With SevenNet-l3i5 (machine-learned potential), we obtain for VCu (Pmma) an atomic volume of 12 Å³ per atom. Calculations on rhombohedral FeBiScMnO₆ (R3) with r²SCAN yield an atomic volume of 11 Å³ per atom.